When the neutral point defect V_{Ge} (site 2 of 2) in monoclinic Ge1 N4 Si2 in Pm (28-site supercell, all Δμ = 0 relative to the elemental phases) is calculated with PBEsol+D3 (remark: doubtful: it includes the strain energy of another functional's geometry), the formation energy E_f is 8.98 eV. When a (112̄0) slab of trigonal ordered Ga₀.₇₅Al₀.₂₅N in P3m1 (4.7-Å-thick slab) is calculated with LDA, the ionisation energy is 5.84 eV.